Calculated properties

According to r2SCAN meta-GGA, Ba4Si2Te5S3 in No. 1 has a hole mass (harmonic mean over directions) of 1.173 m_e and an energy of mixing from Ba2SiS4 and Ba2SiTe4 in the Ama2 structure of -18.77 meV/atom.

At the GGA-PBEsol level, Rb2CuAuI4Br2 in No. 69 shows a hole mass (harmonic mean over directions) of 0.214 m_e.